DFT results

Formula & System & Functional & Remark & Decimal log of the ratio of uptake rates on oxidized TiN and on HfO$_{2}$ at 150 °C & Decimal log of the ratio of uptake rates on oxidized TiN and on HfO$_{2}$ at 250 °C & Decimal log of the ratio of uptake rates on oxidized TiN and on HfO$_{2}$ at 350 °C \\
\hline
TiN(111) having a complete layer of O at the next N positions with H on one O in three, as against amorphous HfO$_{2}$ with 6.7 OH/nm² & initial uptake of tetrakis(dimethylamido)hafnium after the inhibitor butanethiol (100 Pa; a layer with a one-molecule gap in each cell wherever it stays), precursor gas at 10 Pa & transition-state theory on optB88-vdW//r²SCAN+rVV10 (no better than guessing on published processes) & r2SCAN+rVV10 missed its lab check on sticking probabilities; first steps on ideal surfaces, not a film's selectivity; one patch of a glass that a learned potential made; this approach missed its lab check on selectivity; uptake on HfO2 is rough; uptake on oxidised TiN is rough & 0.0 & 0.0 & 0.4 \\